| Crystal | System | Method | Remark | Electronic dielectric constant along a | Electronic dielectric constant ε_∞ along b | cc component of the high-frequency dielectric tensor ε_∞ |
|---|---|---|---|---|---|---|
| rutile-type TiO₂ with 1 Sn substituted for Ti per 8 formula units | (110) film at +2% biaxial strain, space group Cm, the ideal rutile cell's axes a ≤ b | PBEsol | the same calculation in PBEsol on the r2SCAN+rVV10 structure missed its lab check | 6.36 | 6.36 | 7.65 |
| rutile TiO2 | (100) film at +1% biaxial strain, space group Pnn2, the ideal rutile cell's axes | PBEsol | the same calculation in PBEsol on the r2SCAN+rVV10 structure missed its lab check | 7.26 | 7.42 | 8.63 |
| Hf-doped SrTiO₃ perovskite (1 Hf replacing Ti per 8 f.u.) | stress-free, space group R3, pseudocubic axes a ≤ b ≤ c | LDA | the same calculation in PBEsol on the r2SCAN+rVV10 structure missed its lab check | 5.91 | 5.91 | 5.91 |
| rutile TiO2 with 2 Sc for Ti and 2 Cl for O in 8 formula units | lowest arrangement found, stress-free, space group Imma, the ideal rutile cell's axes a ≤ b | PBEsol on r2SCAN+rVV10 geometries | this method missed its lab check | 6.21 | 6.21 | 6.95 |